DFT results

Formula, Space group, System, Functional, Result
monoclinic WCl3Br, #12, at 1 GPa, HSE06+D3, V/N 24.1 Å³/atom
tetragonal SnAl4Co5, #123, -, HISS, mean density of states in a window of roughly ±0.2 eV centred on E_F 0.153 states/eV per atom
trigonal Al6RhIrW4, #164, -, DFT-PBEsol, mean density of states in a window of roughly ±0.4 eV centred on E_F 0.419 states/eV per atom
orthorhombic Ge4SPoTe2, #42, +2.4% biaxial strain in the (001) plane, DFT (r2SCAN), strain energy 7.207 meV per atom; mean biaxial stress (tension positive) 1.746 GPa
hexagonal CuCo3, #187, -1.6% biaxial strain in the (0001) plane, rSCAN, net spin moment 1.29 μB/atom
triclinic C16H20S2, #2, at 4 GPa, r2SCAN+D3(BJ)-ATM, V/N 7.7 Å³/atom
triclinic RuZr6S, #2, -, DFT (r2SCAN), crystallographic density D_x 6.705 g/cm3; mean NN distance 2.510 Å; a-axis length 5.264 Å; length of lattice vector b 5.923 Å; c-axis lattice parameter 5.928 Å; mean distance between the sulfur site and the 6 closest atoms 2.506 Å
orthorhombic TlCs2Cl3, #71, -, DFT-PBEsol, V/N 37.5 Å³/atom